We ran HSE06 on Zn4CdMg2O7 (space group #160) and found that its computed Eg is 2.03 eV.